Simulation summary

| formula | space group | theory | net magnetization [μB/atom] |
|---|---|---|---|
| Cs2ZrCl6 | Fm-3m | r2SCAN | 0.00 |
| Pd₄Ba₂H | F4̄3m | r2SCAN | 0.00 |
| PtLuSi | Pnma | PBE | 0.00 |
| AuNaS₂ | P4/mbm | r2SCAN | 0.00 |
| V3NiSb4 | Cmcm | r2SCAN | 0.00 |
| Mn(OH)Cl | P63mc | r²SCAN+U+rVV10 | 0.00 |
| CaSi2B2O8 | Pnma | r2SCAN | 0.00 |
| NiCuF₇ | P1̄ | PBE | 0.00 |